DFT results

Crystal & Symmetry & Case & Method & Remark & Result \\
\hline
Co1 Fe2 Ga1 & P4/mmm & neutral Fe monovacancy, 32-atom host supercell, chemical potentials taken from the elemental phases & PET-OMat-S (machine-learned potential) & - & E_f 1.44 eV \\
H4 I1 N1 & P4/nmm & - & DFT (LDA) & - & volume per atom 12.1 Å³/atom \\
Bi1 Sc2 Te3 Y2 & Cmmm & - & LAK & doubtful: it includes the strain energy of another functional's geometry & enthalpy of formation -1.04 eV atom⁻¹ \\
SnTe2 & C2/m & Bi substituting for Te, 1 in 16 & rVV10 & doubtful & energy of substitution 0.15 eV \\
C2 N3 Nb3 V2 & P3m1 & Zr replacing Nb (site 1 of 3), substitution level 1/12 & DFT (PBEsol) & - & energy of substitution 0.53 eV \\
MgYAuAg & - & (110) film, about 7 Å thick, with In for the outermost Ag & HSEsol & - & calculated band gap 0.00 eV \\
Ba3 Ge4 Pd2 & C2/m & - & DFT (PBEsol) & - & near-Fermi-level density of states (DOS, window half-width ≈ 0.2 eV) 0.504 states/eV per atom; G_VRH 26.02 GPa; isotropic Young's modulus in the Voigt–Reuss–Hill (VRH) scheme 67.27 GPa; Poisson's ratio ν_H in the Hill approximation 0.293; longitudinal sound velocity v_l (polycrystalline) 3.709 km s⁻¹; isotropic aggregate V_S 2.008 km s⁻¹ \\
Mo1 Ti3 V2 & Cmmm & - & DFT (r2SCAN) & not the ground state; doubtful & near-Fermi-level density of states (DOS, window half-width ≈ 0.4 eV) 1.453 states/eV per atom \\